DFT results

| crystal | space group | system | measured | method | remark | result |
|---|---|---|---|---|---|---|
| ZrHf3O8 | P-1 | - | - | r2SCAN | - | mean polar LO phonon energy 81 meV |
| Ti4BaO9 | Pmmn | - | linear thermal expansion coefficient 9.1 10⁻⁶/K (ceramic) | r2SCAN | - | average linear thermal expansion coefficient at 300 K 8.1 10⁻⁶/K; mean αL (300–1000 K) 9.4 10⁻⁶/K; fully quasi-harmonic thermal expansion coefficient at 300 K 8.7 10⁻⁶/K; Grüneisen parameter γ at 300 K 1.45; isochoric temperature derivative of pressure at 300 K 3.6 MPa/K; ΔVZP/V_static 0.67 % of volume |
| CrCu6O8 | Pm-3 | - | - | r2SCAN+U | - | per-axis rms displacement of Cu atoms from equilibrium at 0 K 0.039 Å; per-axis rms displacement of Cr atoms from equilibrium at 0 K 0.039 Å; per-axis rms displacement of O atoms from equilibrium at 0 K 0.054 Å |
| CdMg4S5 | I-4m2 | - | - | r2SCAN | - | piezoelectric stress coefficient e33 maximized over crystal orientation 0.35 C m⁻²; longitudinal d_max 5.8 pC/N; maximum shear piezoelectric charge constant 10.4 pC/N; absolute value of the hydrostatic piezoelectric charge coefficient 0.0 pC/N; maximum longitudinal piezoelectric voltage coefficient 92.3 mV m/N; (k_t²)_max 2.0 % |
| Mg3B7O13F boracite | - | - | - | r2SCAN | - | high-frequency dielectric constant 2.57; lattice contribution to the permittivity ε_latt 3.44; optical refractive index 1.60; birefringence Δn 0.025; sub-bandgap reflectance 0.054; electronic part of the polarisability (αel) 17.9 Å³ per formula unit |
| SrMnO(BO3) | Pnma | at 600 K | - | r2SCAN+U | - | κL along a 1.5 W/m·K; b-axis lattice thermal conductivity 2.3 W/m·K; LTC along the c-axis 1.8 W/m·K |
| stannite Cu2ZnSiTe4 | I-42m | - | - | r2SCAN with spin–orbit coupling | The undoped crystal's own electrons and holes change the coefficient by 10 μV/K or more up to 10¹⁹ per cm³ at 600 K and up to 10¹⁹ at 900 K, and the second set's often at heavier doping and lower temperature too. Those values, of which some even have their sign reversed, hang on the gap, and on giving electrons and holes the same relaxation time. r2SCAN usually makes a gap too narrow. HSE06 gives these bands a gap of 0.84 eV | S_undoped(300 K) with DOS scattering -256 uV/K; S_undoped(600 K) with DOS scattering -210 uV/K; S_undoped(900 K) with DOS scattering -160 uV/K |
| SnKSb | P63mc | - | - | HSE06 with spin–orbit coupling | - | S_undoped(300 K) with DOS scattering 641 uV/K; S_undoped(600 K) with DOS scattering 309 uV/K; S_undoped(900 K) with DOS scattering 185 uV/K |
| MgNiSi2 | P21/m | - | - | r2SCAN | - | Drude plasma energy 5.4 eV; rms electron speed at EF 0.77 ×10⁶ m/s; spin-summed density of states at the Fermi energy 0.28 per eV per atom; electron-phonon interaction constant λel-ph 0.34; transport electron-phonon coupling constant 0.36; phonon energy ħω where cumulative λtr(ω) reaches λtr/2 21 meV |
| TeO2 | Ima2 | hole transport | - | r2SCAN with spin–orbit coupling | - | highest power factor normalised by the relaxation time at 300 K 17 ×10¹⁰ W/(m K² s); highest power factor normalised by the relaxation time at 600 K 29 ×10¹⁰ W/(m K² s); highest power factor normalised by the relaxation time at 900 K 36 ×10¹⁰ W/(m K² s) |
| WTiZnBa3O9 | P63mc | - | - | r2SCAN | - | centre of the most intense infrared absorption band 652 1/cm; integrated molar absorption coefficient of the strongest IR band 3613 km/mol; IR intensity summed over all modes 13986 km/mol; ωLO,max 827 1/cm |
| Ru4Al3B2 | P4/mmm | - | - | r2SCAN with spin–orbit coupling | The undoped crystal's own electrons and holes change the coefficient by 10 μV/K or more up to 10²¹ per cm³ at 300 K, up to 10²¹ at 600 K and up to 10²¹ at 900 K, and the second set's often at heavier doping and lower temperature too. Those values hang on the overlap, and on giving electrons and holes the same relaxation time. r2SCAN can close a real gap. HSE06 gives these bands no gap | undoped thermopower at 300 K with ∇T along a -3 uV/K; undoped thermopower at 600 K with ∇T along a 4 uV/K; undoped thermopower at 900 K with ∇T along a 10 uV/K; undoped thermopower at 300 K with ∇T along c 3 uV/K; undoped thermopower at 600 K with ∇T along c 3 uV/K; undoped thermopower at 900 K with ∇T along c 4 uV/K |